DFT results

We ran rev-vdW-DF2 on the reaction MoCp2Cl2* → MoCp2Cl* + Cl* on Mo(110) precovered with 9.1 NH per nm² (1.75 nm² cell) (remark: the layer has a lower arrangement that the search missed; the layer rearranges into a higher form than its reference, and a lower one may exist) and found that its Mo-Cl distance in the transition state (breaking bond) is 2.66 Å, its magnitude of the transition state's imaginary frequency (rigid slab) is 253 cm-1, its net Bader charge on the adsorbate in the transition state is -0.81 e and its zero-point correction to the forward barrier is 0.00 eV.

When the reaction Ti(NH2)CpCl3* → TiCpCl3* + NH2* on N/Ti-terminated TiN(100) is calculated with harmonic transition-state theory on rev-vdW-DF2 (remark: this method missed its lab check on barriers; an adsorbed state has a lower form, perhaps behind a barrier), the log10 of the backward rate constant in s⁻¹ (300 °C, per site at unit coverages) is 9.6.

We ran r2SCAN ΔSCF on r2SCAN+rVV10 geometries on a surface O atom (bonded to 3 La, and to Zr of the adsorbate; 0.3 Å below the adsorbate-free surface's top heavy atom) beside the adsorbed product of the step O-Zr(NEtMe)3* + H2O → O-Zr(NEtMe)2(OH)* + HNEtMe (earlier: Zr(NEtMe)4 binds at O-H and loses NEtMe as HNEtMe) on hydroxylated (0001) surface of hexagonal La2O3 with 10.0 OH groups per nm² (coverage 0.83 per nm²) (remark: its lab check passed, but had no case like this; one of several forms of this termination; the surface is metastable, as it has a lower form; the substrate's O line converged slowly; the product may have lower forms) and found that its initial-state part of the O 1s shift (relative to the substrate's own line) is 0.84 eV.

When (CH3)3CNH2 adsorbed on Ir(111) with a precoverage of 2.9 PF3 nm⁻² (1.03 nm² cell) is calculated with rev-vdW-DF2, the shortest bond from adsorbate N to surface Ir is 2.18 Å, the longest C-C bond length within the adsorbate is 1.54 Å and the C-N bond length within the adsorbate is 1.51 Å.

We ran r2SCAN+rVV10 on the band of the bend of CH bonded to two C and Cu (mixed with the C-C stretch of CH bonded to two C and Cu; C-C stretch of CH bonded to two C; the highest in wavenumber of 8 such; 2 modes per cell) at the reacting site after the step RuCp2 → Ru(C5H5)* + C5H5* on Cu(111) (clean) (0.9 nm² cell) (remark: not checked against measurements; the product may have lower forms) and found that its infrared intensity (per cell, field normal to the surface) is 0.0 km/mol.

When a Ga atom (neighbours O at 1.83, 1.87, 1.97, 1.99 and 2.03 Å; nearest metal Ga at 2.92 Å; 2.38 Å from the defect) at interstitial H (charge +1; as a hydroxyl; nearest metals Ga at 2.3 Å, Ga at 2.4 Å, Ga at 2.5 Å, Ga at 2.6 Å and Ga at 3.4 Å) in non-crystalline Ga-Zn oxide of metal composition Ga:Zn = 5:1 is calculated with r2SCAN (remark: not checked against measurements; a learned potential made the glass; includes a lasting rearrangement of the glass; without the cell's charged background, about 0.2 eV higher per unit of positive charge; with the core hole its sign may differ), the initial-state Ga 1s binding-energy shift (relative to its element's mean in the defect-free film) is 0.12 eV and the initial-state Ga 1s binding-energy shift (relative to the same atom without the defect) is 0.24 eV.

When a Pt interstitial in hafnon (HfSiO4) is calculated with HSE06, the distance from the Pt atom to its nearest neighbour, O (charge +4) is 1.98 Å, the distance from the Pt atom to its nearest neighbour, O (charge +3) is 1.97 Å, the distance from the Pt atom to its nearest neighbour, O (charge +2) is 1.96 Å, the distance from the Pt atom to its nearest neighbour, O (charge +1) is 2.00 Å, the distance from the Pt atom to its nearest neighbour, O (charge 0) is 1.99 Å and the distance from the Pt atom to its nearest neighbour, Si (charge -2) is 2.20 Å.

We ran r2SCAN on a complex of B incorporated on the Ga sublattice and Mn incorporated on the Ga sublattice in GaN (charge 0, C1 symmetry, local vibrational mode: the 7th highest of 9, in a phonon gap) and found that its share of the mode's kinetic energy (on a nearby N, the higher in share of 2 such) is 0.17, its share of the mode's kinetic energy (on the defect's B) is 0.14, its share of the mode's kinetic energy (on a nearby N, the lower in share of 2 such) is 0.13, its share of the mode's kinetic energy (on an N 1.67 Å from the defect's B) is 0.11, its share of the mode's kinetic energy (on an N 1.66 Å from the defect's B) is 0.08 and its share of the mode's kinetic energy (on an N 1.68 Å from the defect's B) is 0.07.

We ran r2SCAN on an O atom (bonded to 2 In and 1 Ga; 3.09 Å from the defect) at an O vacancy holding one H (charge -1; as H on metal; the missing O was bonded to 2 In and 1 Ga; nearest metals In at 1.8 Å, In at 1.8 Å, Ga at 2.1 Å, In at 3.1 Å and Ga at 3.2 Å) in amorphous 4:2:3 indium-gallium-zinc oxide (remark: such values missed their lab check; a learned potential made the glass; it may ionize in a larger cell; metals trap two of the electrons, and in HSE06 such forms are almost never as stable as charge +1) and found that its quadrupole coupling C_Q of ¹⁷O is 5.18 MHz and its field-gradient asymmetry η is 0.20.

When outward O diffusion at RuAl(100) (Al-terminated) (the most weakly bound atom of an adsorbed layer of 5.6 O atoms/nm² (4 per cell), with the others left on the surface, from its most stable site up to 2.15 Å deep to that on the surface) is calculated with RPBE on rescaled rev-vdW-DF2 geometries (remark: not checked against measurements; metastable, as a structure with another adatom moved lies lower; the saddle leads to a state with another adatom moved; not the effective barrier, as the route passes a lower minimum that would trap the atom), the energy of the saddle point relative to the starting site (without zero-point energy) is 0.27 eV.

We ran r2SCAN+rVV10 on SnS-structured monolayer GeS (at +4% strain along the zigzag axis with the other axis held, in a form that is relaxed from a start with the two planes slid opposite ways, and the metals close together between the chalcogens, on the polar form's lattice) (remark: not checked against measurements) and found that its energy relative to the polar form is 3.32 meV per 4-atom cell.

When a complex of Nb incorporated on the Zr sublattice and Y incorporated on the Zr sublattice in monoclinic ZrO2 [P21/c] (charge -1, spin 1/2, about C1 symmetry, nucleus: Y with 7 O at 2.18 to 2.37 Å, part of the defect, 3.33 Å from the atom with the most spin) is calculated with PBEsol on HSE06 geometries (remark: hardly checked against measurements for such a metal; the isotropic part lacks core polarization), the isotropic ⁸⁹Y hyperfine coupling a is -1.11 MHz and the axial ⁸⁹Y hyperfine coupling b (A∥ = a + 2b) is -0.18 MHz.

When the ligand transfer O* + Hacnac → O-H* + acnac* (acnac = 4-iminopent-2-en-2-olate), which hands acnac to a top Sn atom (originally bonded to 5 O) on bare rutile SnO2(110) (1.29 nm² cell) is calculated with rev-vdW-DF2//r2SCAN+rVV10 (remark: not checked against measurements; sensitive to the slab's thickness), the adsorption energy before reaction (negative if bound) is -2.26 eV and the reaction energy (from the separated reactants to the product) is -2.41 eV.

When a complex of Lu incorporated on the Hf sublattice and Ta incorporated on the Hf sublattice in monoclinic HfO2 (charge -1, spin 1/2, about C1 symmetry, nucleus: O with 1 Ta at 2.03 Å and 2 Hf at 2.07 to 2.12 Å, 2.03 Å from the atom with the most spin) is calculated with r2SCAN on HSE06 geometries (remark: in a test radical the isotropic part was over 25% off the all-electron value), the isotropic ¹⁷O hyperfine coupling a is 0.10 MHz and the axial ¹⁷O hyperfine coupling b (A∥ = a + 2b) is -2.98 MHz.

When a Ga atom (with a share of the trapped electrons; neighbours O at 1.90, 1.91 and 1.92 Å; nearest metal In at 2.68 Å; 2.62 Å from the defect) at an O vacancy holding one H (charge -1; as H on metal; the missing O was bonded to 3 Ga; nearest metals Ga at 2.0 Å, Ga at 2.0 Å, Ga at 2.6 Å, In at 3.2 Å and Ga at 3.3 Å) in amorphous In-Ga oxide (In:Ga = 1:2) is calculated with HSE06 on r2SCAN geometries (remark: such values missed their lab check; a learned potential made the glass; metals trap two of the electrons, and in HSE06 such forms are almost never as stable as charge +1), the quadrupole coupling C_Q of ⁷¹Ga is -12.5 MHz and the field-gradient asymmetry η is 0.31.

We ran r2SCAN+rVV10 on a bilayer of ZrSSe (S-Zr-Se from the bottom) on ZrSSe (Se-Zr-S from the bottom) sliding from AcB CaB to AcB AbC stacking (sites lettered from the bottom, anions in capitals) (remark: not checked against measurements) and found that its lattice constant (fixed at the lone layer's) is 3.733 Å, its magnitude of the electrostatic potential step across a lone ZrSSe layer on this lattice is 0.072 V, its change in the electrostatic potential step (vacuum above minus below) is 13.8 mV, its switchable 2D polarization (half the magnitude of the change in the vertical dipole per area) is 0.061 pC/m, its interlayer binding energy is 15.88 meV/Å² and its sliding barrier is 12.29 meV per unit cell.

When SiI3CH3* → SiI2CH3* + I* on Si-terminated HfSi(210) (b < c < a) is calculated with optB88-vdW//rev-vdW-DF2 (remark: the same calculation in rev-vdW-DF2 missed its lab check; an adsorbate has partly split; it probably has a faster way to split; no saddle was found on the path; the top lies below the separated reactants or products), the energy of the proposed path's top above the adsorbed reactant is -0.11 eV.

We ran optB88-vdW//rev-vdW-DF2 on SiH3CH3(ads) → SiH2CH3(ads) + H(ads) on Si-terminated tetragonal WSi2(112), CH3-precovered at 4.8 nm⁻² (1.24 nm² cell) (remark: the same calculation in rev-vdW-DF2 missed its lab check on clean surfaces' barriers; the surface itself rearranges; the layer rearranges into a higher form than its reference, and a lower one may exist; the barrier may be too low, as DFT didn't follow the whole path; DFT didn't follow the whole path; it binds differently on the clean surface) and found that its energy of the transition state less that on the clean surface, both relative to the gas is 0.55 eV.

We ran r2SCAN on r2SCAN+rVV10 geometries on an N atom (bonded to 2 C and Zr) of intact adsorbed ZrCp(NMe2)3 on bare Ru(0001) (coverage 0.99 per nm²) (remark: partly dissociated, with a bond stretched by over 18%) and found that its Bader charge of N (ground state) is -1.29 e.

We ran r2SCAN on an O atom (bonded to 3 Ga; 3.44 Å from the defect) at interstitial H (charge -1; as H on metal; nearest metals Zn at 1.7 Å, Zn at 1.7 Å, Ga at 2.6 Å, Ga at 3.1 Å and In at 3.3 Å) in amorphous In-Ga-Zn oxide (In:Ga:Zn = 1:4:1) (remark: such values missed their lab check; a learned potential made the glass; usually not the lowest form at this charge) and found that its quadrupole coupling C_Q of ¹⁷O is 6.17 MHz and its field-gradient asymmetry η is 0.28.

We ran rev-vdW-DF2 on the dissociation of adsorbed CH3OH into adsorbed CH3O and H on the Rh(111) surface precovered with 1.9 MeCp ligands per nm² (1.57 nm² cell) (remark: not checked against measurements) and found that its reaction energy (each species adsorbed separately) is -0.16 eV.

When an O atom (bonded to 3 Ga at 1.88 to 1.91 Å) (the lower in coupling of 2 such) in non-crystalline In-Ga oxide of metal composition In:Ga = 1:5 (defect-free, quenched sample 5) is calculated with r2SCAN (remark: such values missed their lab check; a learned potential made the glass), the quadrupole coupling C_Q of ¹⁷O is 5.84 MHz and the field-gradient asymmetry η is 0.21.

When the aqueous cleavage of the Ti-N bond of Ti(OOH)(OH)2-NHTi(OH)3 (a cluster model of titanium nitride in peroxide) by H3PO4 (3 further explicit waters, etchant at 1 mol/L, a path on which the metal first binds the new group) is calculated with ωB97M-V/SMD//B3LYP-D4 (remark: this method missed its lab check; the metal has fewer neighbors than in many solids, so may react far more easily than its film; the metal may hold too few waters; ωB97M-V's barriers on metals are below measured ones; forms with a further bridge, which can be much lower, were left out), the gas-phase electronic part of the Gibbs energy barrier at 25 °C is 68.0 kJ/mol, the continuum solvation part of the Gibbs energy barrier at 25 °C is -29.2 kJ/mol, the zero-point part of the Gibbs energy barrier at 25 °C is -6.3 kJ/mol, the thermal enthalpy part of the Gibbs energy barrier at 25 °C is -0.3 kJ/mol and the entropic (-TΔS) part of the Gibbs energy barrier at 25 °C is -1.0 kJ/mol.

We ran r2SCAN on an In atom (bonded to 6 O at 2.15 to 2.30 Å) in amorphous 2:1:3 indium-gallium-zinc oxide (defect-free, quenched sample 4) (remark: such values missed their lab check, which had only other elements; a learned potential made the glass) and found that its quadrupole coupling C_Q of ¹¹⁵In is 160 MHz and its field-gradient asymmetry η is 0.40.